Simulation summary

F6 Fe2 V1 (space group P4_2/mnm, No. 136) | r2SCAN+U | crystallographic density D_x: 4.13 g/cm3 | signed distance to the hull of all other phases (positive above): 2 meV/atom
Ca1 O6 Sn1 Ti2 (space group R3, No. 146) | DFT (r2SCAN) | crystallographic density D_x: 4.88 g/cm3 | signed distance to the hull of all other phases (positive above): 92 meV/atom | cohesive energy: 6.09 eV atom⁻¹
B3 Be1 N2 Zr4 (space group R3m, No. 160) | DFT (r2SCAN) | crystallographic density D_x: 6.34 g/cm3 | signed distance to the hull of all other phases (positive above): 53 meV/atom | cohesive energy: 6.73 eV atom⁻¹ | N(E_F): 0.29 per eV per atom
In4 Ra1 Se7 (space group Pc, No. 7) | DFT (r2SCAN) | crystallographic density D_x: 5.41 g/cm3 | signed distance to the hull of all other phases (positive above): 23 meV/atom | cohesive energy: 3.39 eV atom⁻¹